{"formula": "a-SiO2 on a-InGaZnO4", "case": "mean line of the regular Si atoms inside the amorphous SiO2 in a stack", "xc": "PBEsol ΔSCF on HSE06 geometries", "remark": "one small model of the interface", "Si 2p peak position (binding energy, amorphous InGaZnO4 VBM at zero, calibrated to one experimental peak) [eV]": 101.21}
{"formula": "Mo(110)/a-SiO2/Mo(110) stack with 1.8 extra O atoms per nm²", "case": "Si atom (bonded to 3 O at 1.66 to 1.72 Å and 1 Mo at 2.63 Å; 2.3 Å into the amorphous SiO2 from the electrode's outer plane) in a stack", "xc": "LAK ΔSCF on r²SCAN geometries", "remark": "atoms' shifts narrowly missed their lab check; one small model of the interface; the stack has a lower, rebuilt form; the oxide's binding energies are probably too high", "Si 2p BE (vs. EF, calibrated to one measured line) [eV]": 102.14}
{"formula": "HfO2/SiO2/Si(001)", "case": "mean line of the regular Si atoms inside the Si in a stack", "xc": "PBEsol ΔSCF on HSE06 geometries", "remark": "one small model of the interface", "XPS binding energy of Si 2p with respect to the silicon valence band edge, calibrated to a single experimental line [eV]": 99.59}
{"formula": "Ru(0001)/a-SiO2/Ru(0001) stack with 1.1 extra O atoms per nm²", "case": "Si atom (bonded to 3 O at 1.60 to 1.62 Å and 1 F at 1.61 Å; bonded to the added F; 2.9 Å into the amorphous SiO2 from the electrode's outer plane) at F on O's site (2.4 Å into the amorphous SiO2 from the electrode's outer plane) in a stack", "xc": "r²SCAN ΔSCF", "remark": "atoms' shifts narrowly missed their lab check; one small model of the interface; the oxide's binding energies are probably too high", "Si 2p BE (vs. EF, calibrated to one measured line) [eV]": 103.30}